Simulation summary

According to r2SCAN meta-GGA, the (10-11) surface of Sc2SeS (R3m) (ending in Sc over S and, on the other side, ending in Sc over Se) has an average surface energy of 1.29 J m-2 and an average of the principal surface stresses (mean of both faces, tension positive) of -0.1 N/m. According to r2SCAN meta-GGA, the Al<sub>30</sub>Mg<sub>23</sub>(01-12) surface (R-3, no. 148) (top layer Mg (out of MgAl), then Mg, MgAl and Al and, on the other side, top layer Al (out of MgAl), then Al, Al, Mg, Al, MgAl, Al, 2 Mg, MgAl, Al, MgAl, MgAl, MgAl, MgAl, Al, MgAl<sub>2</sub>, MgAl<sub>2</sub>, Al, MgAl, MgAl, MgAl, MgAl, Al, MgAl, 2 Mg, Al, MgAl, Al, Mg, Al, Al, MgAl and Mg) has an average surface energy of 0.85 J m-2 and an average of the principal surface stresses (mean of both faces, tension positive) of 1.0 N/m. At the r2SCAN meta-GGA level, the (101) surface of MgBeSi2P4 (I-4) (ending in half a plane of Mg over P and Be and, on the other side, ending in half a plane of Mg over P and Si) shows an average surface energy of 1.22 J m-2 and an average of the principal surface stresses (mean of both faces, tension positive) of 1.6 N/m. According to r2SCAN meta-GGA, the PtCr<sub>3</sub>N(100) surface (P-4m2, no. 115) (top layer Cr<sub>2</sub>N, then CrPt and, on the other side, top layer CrPt, then Cr<sub>2</sub>N) has an average surface energy of 1.81 J m-2 and an average of the principal surface stresses (mean of both faces, tension positive) of 1.8 N/m. According to r2SCAN meta-GGA, the Sc<sub>3</sub>CS<sub>2</sub>(011) surface (Immm, no. 71) (top layer Sc, then C and, on the other side, top layer S, then Sc) has an average surface energy of 1.38 J m-2 and an average of the principal surface stresses (mean of both faces, tension positive) of 0.4 N/m. According to r2SCAN meta-GGA, the Pd<sub>2</sub>LaO<sub>4</sub>(101) surface (I4<sub>1</sub>/a, no. 88) (top layer O, then LaO and, on the other side, top layer O, then O and 3 Pd) has an average surface energy of 1.35 J m-2 and an average of the principal surface stresses (mean of both faces, tension positive) of 0.5 N/m. According to r2SCAN+rVV10, the Ba<sub>8</sub>As<sub>5</sub>Se(110) surface (I-4, no. 82) (top layer Se, then Ba and, on the other side, top layer Ba, then As, 2 Ba, As, Ba and As) has an average surface energy of 0.74 J m-2 and an average of the principal surface stresses (mean of both faces, tension positive) of 0.0 N/m. At the r2SCAN meta-GGA level, the Ta<sub>4</sub>BaO<sub>6</sub>(101) surface (P4/mmm, no. 123) (top layer O (out of TaO<sub>2</sub>), then TaO (out of TaO<sub>2</sub>) and BaTa and, on the other side, top layer O (out of TaO<sub>2</sub>), then TaO (out of TaO<sub>2</sub>) and TaO<sub>2</sub>) shows an average surface energy of 1.88 J m-2 and an average of the principal surface stresses (mean of both faces, tension positive) of 1.8 N/m. According to r2SCAN meta-GGA, the RhMgSr<sub>2</sub>O<sub>6</sub>(110) surface (I4/m, no. 87) (top layer O, then MgRhO<sub>2</sub> and, on the other side, top layer Sr<sub>2</sub>O<sub>2</sub>, then O) has an average surface energy of 1.22 J m-2, an energy of occupied surface states above the valence band maximum of 0.27 eV and an average of the principal surface stresses (mean of both faces, tension positive) of 1.6 N/m. According to r2SCAN+rVV10, the Al<sub>4</sub>Sb<sub>3</sub>As(210) surface (P-43m, no. 215) (top layer Al, then 2 Sb and, on the other side, top layer Al, then SbAs) has an average surface energy of 1.01 J m-2, an empty surface state depth below E<sub>C</sub> of 0.29 eV and an average of the principal surface stresses (mean of both faces, tension positive) of 2.0 N/m. According to r2SCAN meta-GGA, the AlMo<sub>2</sub>C(01-12) surface (R3m, no. 160) (top layer Al, then Mo and, on the other side, top layer Mo, then C, Mo and Al) has an average surface energy of 1.97 J m-2 and an average of the principal surface stresses (mean of both faces, tension positive) of 1.8 N/m. At the r2SCAN+U level, the Mn<sub>3</sub>Cd<sub>2</sub>O<sub>8</sub>(001) surface (C2/m, no. 12) (top layer Cd, then 2 O and, on the other side, top layer O, then O and 2 Mn) shows an average surface energy of 1.36 J m-2, an energy of occupied surface states above the valence band maximum of 0.57 eV, an empty surface state depth below E<sub>C</sub> of 0.35 eV and an average of the principal surface stresses (mean of both faces, tension positive) of 0.2 N/m.